DFT results

Crystal & Space group & Theory & Remark & ω$_{max}$(Γ) [1/cm] \\
\hline
ordered Mg$_{0.25}$Cd$_{0.75}$S$_{0.5}$Se$_{0.5}$ & #42 & r2SCAN meta-GGA & without LO-TO splitting & 326 \\